DFT results

Cd$_4$CsP$_3$ (P4/mmm), T/K = 300 / r2SCAN+rVV10 / third- to second-order force ratio F$_3$/F$_2$ in percent at classical thermal displacements 26 / Γ$_{4ph}$ as a percentage of Γ$_{total}$ for heat-carrying phonons 17 / percentage contribution of tunneling to thermal conductivity 8
MnCr2Se4 (C2/m), at 300 K / r2SCAN / third- to second-order force ratio F$_3$/F$_2$ in percent at classical thermal displacements 18 / Γ$_{4ph}$ as a percentage of Γ$_{total}$ for heat-carrying phonons 7 / percentage contribution of tunneling to thermal conductivity 3
Li5TaO5 (C2/c), at 300 K / r2SCAN / third- to second-order force ratio F$_3$/F$_2$ in percent at classical thermal displacements 18 / Γ$_{4ph}$ as a percentage of Γ$_{total}$ for heat-carrying phonons 9 / percentage contribution of tunneling to thermal conductivity 20
PaCrSr$_2$S$_6$ (P2$_1$/c), T/K = 600 / r2SCAN / third- to second-order force ratio F$_3$/F$_2$ in percent at classical thermal displacements 25 / Γ$_{4ph}$ as a percentage of Γ$_{total}$ for heat-carrying phonons 13 / percentage contribution of tunneling to thermal conductivity 19